Computed values

transition-state theory on optB88-vdW//r²SCAN+rVV10 (no better than guessing on published processes) run on clean Ru(0001) vs. amorphous HfO2 with 6.7 OH/nm², initial uptake of trichloro(cyclopentadienyl)hafnium after the inhibitor (dimethylamino)trimethylsilane (100 Pa; a layer with a one-molecule gap in each cell wherever it stays), under 10 Pa of precursor (remark: r2SCAN+rVV10 missed its lab check on sticking probabilities; first steps on ideal surfaces, not a film's selectivity; one patch of a glass that a learned potential made; this approach missed its lab check on selectivity; uptake on HfO2 is rough; uptake on Ru(0001) may be too high) finished: log10 of the uptake selectivity for Ru(0001) over HfO2 (ratio of rates) at 250 °C = 3.3